Computed values

Compound	System	Method	Remark	O 1s BE shift vs. mean O BE of the defect-free film [eV]
a-InGaZnO4 (low density, 5.53 g/cc)	O atom (neighbours Ga at 1.85 Å (which has 4 O), Ga at 1.87 Å (4 O), Zn at 1.96 Å (4 O)), quenched structure 4, no defects	LAK ΔSCF on r2SCAN geometries	not checked against measurements; a learned potential made the glass	0.65